Formula & Symmetry & Functional & Result \\
\hline
Ca$_4$MgPd$_5$ & P4/mmm & r²SCAN & perceptual lightness L* 84; CIELAB a* (+ red, − green) 3; b* value 12; C* value in CIELAB color space 13 \\
BNpOP & Pmc2$_1$ & r²SCAN & main component V$_{zz}$ of the EFG tensor at O 5.92 ×10²¹ V/m²; (V$_{xx}$ − V$_{yy}$)/V$_{zz}$ at the O site 0.63; O quadrupolar coupling constant C$_Q$ (absolute value) 3.66 MHz; highest ν$_{NQR}$(O) 1.03 MHz \\
BaAlSn & P63/mmc & r²SCAN & reflectivity (450 nm) 43 %; reflectivity (550 nm) 42 %; reflectivity (633 nm) 44 %; reflectivity (650 nm) 44 % \\
strontium dichromate & P4$_2$/nmc & r²SCAN & formation energy -2.21 eV per atom \\